Compound	System	Method	Axial stress under uniaxial loading (tensile positive) [GPa]
L12 CuAu3	under uniaxial strain of -3% in the [111] direction	DFT-r2SCAN	-2.980